{"compound": "NbRu5Si4", "space_group": "P4/mmm", "method": "r2SCAN+SOC", "remark": "doubtful: it includes the strain energy of another functional's geometry", "formation energy [eV per atom]": -0.6}
{"compound": "BaSrAlGe", "space_group": "Amm2, no. 38", "method": "PET-OMat-S (machine-learned potential)", "formation energy [eV per atom]": -0.4}
{"compound": "ScCoIr2B2", "space_group": "Cccm, no. 66", "method": "LAK", "remark": "doubtful: it includes the strain energy of another functional's geometry", "formation energy [eV per atom]": -0.6}
{"compound": "Cu2ZnO4", "space_group": "I4_1/amd, no. 141", "method": "LDA", "remark": "doubtful: it includes the strain energy of another functional's geometry", "formation energy [eV per atom]": -0.9}
{"compound": "Hf3Rh6Zn2Ga", "space_group": "Immm, no. 71", "method": "r2SCAN+rVV10", "remark": "doubtful: it includes the strain energy of another functional's geometry", "formation energy [eV per atom]": -0.9}
{"compound": "BaCuSbSe3", "space_group": "P21/m", "method": "LDA", "remark": "doubtful: it includes the strain energy of another functional's geometry", "formation energy [eV per atom]": -0.8}
{"compound": "Pt3Si2", "space_group": "Cmcm, no. 63", "method": "WC", "remark": "doubtful: it includes the strain energy of another functional's geometry", "formation energy [eV per atom]": -0.7}
{"compound": "TiMo2Al9", "space_group": "Fmmm, no. 69", "method": "PET-OMat-S (machine-learned potential)", "formation energy [eV per atom]": -0.3}
{"compound": "Zr3Mo", "space_group": "Imma, no. 74", "method": "PET-OMAD-S (machine-learned potential)", "remark": "doubtful", "formation energy [eV per atom]": 0.1}
{"compound": "ordered Ba0.25Sr0.75AgP0.5As0.5", "space_group": "Cm, no. 8", "method": "PET-OMat-S (machine-learned potential)", "formation energy [eV per atom]": -0.8}
{"compound": "TaHf4VC3", "space_group": "P3m1, no. 156", "method": "PET-OMat-S (machine-learned potential)", "formation energy [eV per atom]": -0.6}
{"compound": "TiNi2", "space_group": "Fd-3m, no. 227", "method": "PBEsol", "formation energy [eV per atom]": -0.4}